DFT results

crystal	space group	system	theory	remark	result
Na2ZnGeTe4	I-4	-	SCAN+rVV10	-	volume per atom 32.4 Å3/atom
ordered Mg0.5Cd0.5S0.5Se0.5	P3m1	-1.5% biaxial strain in the (0001) plane	hybrid DFT (HSE06)	-	theoretical minimum direct energy gap 2.339 eV
WRu2Cu	Fm-3m	-	r²SCAN-L	-	volume per atom 14.0 Å3/atom
SrSiO3	Pm-3m	+1.5% uniaxial strain along [110]	LC-ωPBE	-	theoretical energy gap 10.33 eV
K4H2ClBr	P2/m	at 6 GPa	G0W0+BSE	-	binding energy of the lowest zero-momentum exciton 1.035 eV; lowest bright exciton energy 6.205 eV; index of refraction n at a wavelength of 589 nm accounting for electron-hole attraction 1.714
Cd2Pb2BiAs3	C2	-	DFT (PBEsol)	-	ΔEf 0.11 eV/atom
AgBO2	C2/c	-	r²SCAN+rVV10	-	minimum nearest-neighbour distance for Ag 2.179 Å
Ti2CoAl8	P4/mmm	on the lattice of Zr2CoAl8	hybrid DFT (HSE06)	-	theoretical energy gap 0.00 eV
Au3NbTe4	P-43m	-3% biaxial strain in the (110) plane	DFT (PBEsol)	doubtful	static εr 13.3
RbIn2TlSe4	P-6m2	-	DFT (PBEsol)	-	lowest optical phonon frequency at Γ (imaginary shown as negative) 33.99 1/cm
WTaGeSi3	Amm2	-	TM	-	average DOS within approximately ±0.2 eV of the Fermi level 0.241 states/eV per atom
gray Se	-	-0.75% uniaxial strain along [1-100]	r²SCAN+D3(BJ)	doubtful: it relaxed to a cell whose proportions differ from the given one's by over 8%	lowest optical phonon frequency at Γ (imaginary shown as negative) 107.1 1/cm